Simulation summary

| compound | system | functional | remark | result |
|---|---|---|---|---|
| defect complex of W_Ga and H near the interface of amorphous Al2O3 on amorphous InGa3Zn2O8 | in the amorphous InGa3Zn2O8, 6.3 Å away from interface 1 | TASK | one site in one model; the glass itself may hold the carrier; includes a wider rearrangement of the stack; an unsure charge correction; the same calculation in HSE06 missed its lab check | thermodynamic transition level ε(+4/+3) relative to the valence band maximum of amorphous InGa3Zn2O8 1.84 eV |
| O-vacancy defect with NH added, near the a-HfO2/a-InGa3Zn2O8 heterointerface | in the amorphous HfO2, 0.2 Å away from interface 1 | HSE06 hybrid DFT | one site in one model; one charge is only metastable; the glass itself may hold the carrier; the passivant doesn't stay bonded at the defect; includes a wider rearrangement of the stack; this method missed its lab check | thermodynamic transition level ε(+3/+2) relative to the valence band maximum of amorphous InGa3Zn2O8 2.90 eV; thermodynamic transition level ε(+2/+1) relative to the valence band maximum of amorphous InGa3Zn2O8 3.29 eV |